Crystal	Symmetry	Theory	Remark	Result	experiment
CsFeTlF6	Imma	PBE+U	-	net magnetic moment 0.00 μB per atom	-
rhombohedral BaSrNI	R3m	PET-OMAD-S (machine-learned potential)	-	elastic constant C44 19.96 GPa; Poisson's ratio (Hill average) 0.273; longitudinal speed of sound in a polycrystal 3.524 km/s; transverse speed of sound in a polycrystal 1.968 km/s; elastic Debye temperature 214.1 K	-
hexagonal Sc2AgGeN4	P-6m2	SevenNet-0 (machine-learned potential)	without LO-TO splitting	highest zone-center phonon frequency 582 cm⁻¹	-
wurtzite CdS	P6_3mc	PBE+D3(BJ)	-	density 4.808 g/cm³; mean distance to the nearest neighbour 2.529 Å; lattice constant a 4.135 Å; lattice constant c 6.739 Å; shortest distance from Cd to another atom 2.529 Å	density 4.82 g/cm³ (greenockite, hexagonal), a = 4.135, c = 6.749 Å (wurtzite, from (10-10) surface unit mesh, LEED intensity analysis)